Calculated properties

| crystal | symmetry | system | method | result |
|---|---|---|---|---|
| Al2TeS4 | C2/m | +3% shear, axes [010] and [100] | r2SCAN+D3(BJ) | directional harmonic mean hole mass ⟨1/mh*⟩⁻¹ 0.923 m_0; strain energy Es 0.452 meV per atom; shear stress τ 0.205 GPa |
| RuCo8 | I4/mmm | - | DFT-r2SCAN | mean atomic volume 11 Å^3/atom |